Computed values

crystal	space group	case	functional	lowest zone-center optical phonon frequency (negative if imaginary) [1/cm]
monoclinic Y2Ni2CSi2	C2/m, no. 12	under an applied pressure of 1.5 GPa	r2SCAN	134.2